DFT results

r2SCAN0 run on Na₂RbP in Pmmn finished: theoretical smallest direct gap = 1.719 eV